First-principles data

Formula; Symmetry; System; Functional; Remark; Result
F2 adsorbed on a free monolayer of WSe2; -; coverage 0.66 per nm², reacted: split into 2 × F (on Se), 1 F-F bond opened; RPBE-D3//r2SCAN+rVV10; not checked against measurements; reactive adsorption energy from the gas (negative if exothermic) -1.72 eV
α-cristobalite SiO2(101) with 4.9 single silanols per nm²; -; "bis(ethylcyclopentadienyl)ruthenium adsorbed on a full inhibitor layer of (dimethylamino)trimethylsilane (bound by SiMe3(NMe2) + H* → SiC3H9* + C2H7N; 2.5 per nm²), less one molecule per cell,, 1.63 nm² cell"; transition-state theory on optB88-vdW//r2SCAN+rVV10; "not checked against measurements; with estimated vibrations"; "Arrhenius parameter Ea of molecular desorption at 250 °C 1.00 eV; base-10 logarithm of the rate constant for desorption of the intact molecule in s⁻¹ at 150 °C 6.3; base-10 logarithm of the rate constant for desorption of the intact molecule in s⁻¹ at 250 °C 8.6; base-10 logarithm of the rate constant for desorption of the intact molecule in s⁻¹ at 350 °C 10.1"
Cl–Ru pair (neutral atoms, isolated); -; lowest electronic state found, relative to the separated-atom limit; scalar-relativistic MP2; "not checked against measurements; less sure, as one determinant describes the pair poorly"; pair potential V(r) at r = 0.3 Å 5328.9 eV
second intermediate in the aqueous cleavage of the Si-O bond of SiF2-O in the ring SiF2O(SiH2O)2 (a cluster model of strained SiO2) by HF2⁻; -; "3 further explicit waters, etchant at 1 mol/L, associative path; at this point: adduct"; ωB97M-V/SMD//B3LYP-D4; -; "WBI(Si–O_leaving) 0.52; intrinsic atomic orbital partial charge on the central silicon atom 1.93 e; IAO partial charge of the leaving oxygen atom -1.01 e"
non-crystalline Si3N4 with 4.3 surface NH2 and 4.3 surface NH per square nanometer; -; 1,3-diisopropylimidazol-2-ylidene adsorbed, lateral cell area: 2.33 nm²; r2SCAN+rVV10; "one patch of a glass that a learned potential made; the slab has a lower form"; "d_min(C_molecule–H_surface) 2.12 angstrom; Bader net charge of the adsorbate 0.03 e"
the gas-phase dissociative electron attachment e⁻ + Rh(EtCp) → Rh + EtCp⁻; -; -; B2GP-PLYP-D3(BJ)//ωB97X-D3(BJ); "not checked against measurements; a ground state's spin is unsure; an atom's spin-orbit lowering may be too small"; 0 K thermochemical threshold energy 1.45 eV
gaseous B(NHMe)3; -; name: tris(methylamino)borane; binary-encounter-Bethe (BEB) theory on Hartree-Fock orbitals with an ωB97M-V threshold; not checked against measurements; "total electron impact ionisation cross-section at 70 eV 17.6 Å²; total electron impact ionisation cross-section at 100 eV 17.2 Å²; total electron impact ionisation cross-section at 200 eV 13.8 Å²; total electron impact ionisation cross-section at 500 eV 8.11 Å²; total electron impact ionisation cross-section at 1000 eV 4.92 Å²"
added Y atom in a-Si3N4; -; q = +1, cell-to-cell mean; r²SCAN; "not checked against measurements; a learned potential made the glass; the guest binds to a flaw of the glass in some cells; a lower path may be missing"; migration energy barrier to a distance of 10 Å, referenced to the lowest site 5.89 eV
N in place of O at the 180° domain wall on (100) in polar orthorhombic (Pca21) HfO2; -; with the tetragonal pattern reversed and the polar layers in register, charge -1, defect at (0.25, 0.75, 0.25) of the non-polar parent's cell, 3-fold O site, one defect per 51 Å² of wall, wall moving with oxygen crossing the cation plane; r2SCAN+rVV10; not checked against measurements; ΔE‡ for motion of the undefected domain wall, same area of wall 0.097 eV
polar orthorhombic HfO2 (space group 29) with cation-site Sr at 6.25% and compensating O vacancies on 3.12% of the O sublattice; -; mechanically free, single SQS configuration Hf30Sr2O62, uniform polarization flip, spacer layers turn polar and polar layers turn into spacers; r2SCAN+rVV10; not checked against measurements; "energy difference between the reversed and initial states at fixed dopant positions 56.6 meV per formula unit; half of the polarisation reversal 2P_s along the c-axis 43.9 μC/cm²"
MgO; Fm-3m; Ge on Mg's site, charge +2; r²SCAN; -; "d(Ge–O) for the 6 closest O atoms 1.94 angstrom; k_stretch(Ge–O) for the 6 nearest O atoms 5.3 eV/Å²"
silicon dangling bond with three oxygen back bonds near the interface between SiO2 and the polar surfaces of 4H-SiC; -; 4.6 Å into the amorphous SiO2 from interface 1, the Si face, (0001), of 4H-SiC against SiO2, total charge 0, reaction: Si• + H2O → Si-OH + H; HSE; "one path at one site in one model; a higher saddle may be missing; not checked against measurements"; "ETS − EIS 0.66 eV; reverse barrier 1.11 eV"